{"formula": "Be-substituted ZnO in the layered hexagonal phase, kept flat, with Be at 8.33% cation-site occupancy", "case": "0% biaxial strain relative to the wurtzite phase's (0001) plane, one Zn44Be4O48 SQS cell", "xc": "PBEsol", "remark": "the same calculation in HSE06 missed its lab check", "calculated electronic band gap (counting any defect levels) [eV]": 1.11}
{"formula": "Ce-doped polar orthorhombic HfO2 (Pca2₁) with Ce on 6.25% of cation sites", "case": "epitaxially strained to the (001) plane of the polar phase at +1% biaxial strain, in its own lowest-energy orientation, single Hf30Ce2O64 SQS", "xc": "HSE06 on r2SCAN+rVV10 geometries", "remark": "not checked against measurements", "calculated electronic band gap (counting any defect levels) [eV]": 3.98}
{"formula": "perovskite CaTiO3 with 2 K for Ca and 1 O vacancy in 8 formula units", "case": "lowest arrangement found, stress-free, space group Pm", "xc": "HSE06 on r2SCAN+rVV10 geometries", "remark": "not checked against measurements", "calculated electronic band gap [eV]": 3.89}
{"formula": "polar orthorhombic Pca21 phase of HfO2 with selenium on 1.56% of the anion sites", "case": "stress-free Hf32O63Se supercell, uniform polarization switching with interchange of the polar and nonpolar layers", "xc": "HSE06 on r2SCAN+rVV10 geometries", "calculated electronic band gap (at the transition state) [eV]": 5.00}
{"formula": "wz-ZnO with a cation-site Cd concentration of 8.33%", "case": "(0001) layer under equibiaxial strain of -2%, one Zn44Cd4O48 special quasi-random cell, domain-wall-free polarity inversion through the h-BN-like layered structure", "xc": "HSE06 on r2SCAN+rVV10 geometries", "calculated electronic band gap (at the transition state) [eV]": 2.34}
{"formula": "anatase TiO2 with 1 B for Ti and 1 Ta for Ti in 16 formula units", "case": "lowest arrangement found, stress-free, space group P1", "xc": "HSE06 on r2SCAN+rVV10 geometries", "remark": "not checked against measurements", "calculated electronic band gap [eV]": 3.76}
{"formula": "HfO2, tetragonal, S.G. P42/nmc, cation sites 3.12% Ca and 3.12% Mo", "case": "fully relaxed, single Hf30CaMoO64 SQS", "xc": "HSE06 on r2SCAN+rVV10 geometries", "remark": "not checked against measurements", "calculated electronic band gap (counting any defect levels) [eV]": 3.69}
{"formula": "polar orthorhombic (Pca21) Hf0.75Zr0.25O2 with Ca on 6.25% of the cation sites and compensating vacancies on 3.12% of the O sites", "case": "σ = 0, Hf23Zr7Ca2O62 SQS (one configuration), lowest path found for P reversal of 32 f.u., no constraint on the path", "xc": "HSE06 on r2SCAN+rVV10 geometries", "calculated electronic band gap (at the transition state) [eV]": 5.26}
{"formula": "polar orthorhombic (Pca21) HfO2 with Nd on 6.25% of the cation sites and compensating vacancies on 1.56% of the O sites", "case": "(111) film at -2% biaxial strain, one quasi-random Hf30Nd2O63 cell, uniform polarization reversal with oxygen crossing the cation planes, through Pbcm", "xc": "HSE06 on r2SCAN+rVV10 geometries", "remark": "4f levels left out", "calculated electronic band gap (at the transition state) [eV]": 4.86}
{"formula": "polar orthorhombic (Pca21) HfO2 with La on 6.25% of the cation sites and compensating vacancies on 1.56% of the O sites", "case": "(111) film at +3% biaxial strain, one quasi-random Hf30La2O63 cell, lowest unconstrained path found for polarization reversal in 32 formula units", "xc": "HSE06 on r2SCAN+rVV10 geometries", "calculated electronic band gap (at the transition state) [eV]": 4.72}
{"formula": "Al/P-codoped Hf0.5Zr0.5O2 in the antipolar Pbca phase, 6.25 cation% Al and 6.25 cation% P", "case": "fully relaxed, single Hf14Zr14Al2P2O64 SQS", "xc": "HSE06 on r2SCAN+rVV10 geometries", "remark": "not checked against measurements", "calculated electronic band gap (counting any defect levels) [eV]": 5.05}
{"formula": "wurtzite GaN with Sr on 25% of the cation sites and Hf on 25% of the cation sites", "case": "stress-free, one quasi-random Ga24Sr12Hf12N48 cell, lowest unconstrained path found for polarization reversal in 48 formula units", "xc": "HSE06 on r2SCAN+rVV10 geometries", "remark": "the saddle is unconfirmed", "calculated electronic band gap (at the transition state) [eV]": 2.11}
{"formula": "polar orthorhombic (Pca21) Hf0.5Zr0.5O2 with Y on 12.5% of the cation sites and Mo on 6.25% of the cation sites", "case": "stress-free, one quasi-random Hf13Zr13Y4Mo2O64 cell, uniform polarization reversal with the polar and spacer layers swapping roles", "xc": "HSE06 on r2SCAN+rVV10 geometries", "calculated electronic band gap (at the transition state) [eV]": 3.22}
{"formula": "ZrO2 (orthorhombic, Pca21, polar) with 1.56% of the anions replaced by N and 1.56% by F", "case": "crossing pathway (O through the cation planes, via Pbcm), uniform ferroelectric switching in a Zr32O62NF supercell at zero stress", "xc": "HSE06 on r2SCAN+rVV10 geometries", "calculated electronic band gap (at the transition state) [eV]": 5.08}
{"formula": "tetragonal ZrO2 (P42/nmc) with Al at 12.5% of cation sites, vacancies on 3.12% of O sites for charge compensation, and the dopants clustered on neighbouring sites", "case": "Zr28Al4O62 cell at its equilibrium lattice parameters", "xc": "LDA", "remark": "not checked against measurements", "calculated electronic band gap (counting any defect levels) [eV]": 3.75}
{"formula": "Ta-site-substituted KTaO3 in the perovskite structure (4 Nb per 8 f.u.)", "case": "one SQS, cell shape and volume relaxed to zero stress, space group Cc", "xc": "HSE06 on r2SCAN+rVV10 geometries", "remark": "not checked against measurements", "calculated electronic band gap [eV]": 3.45}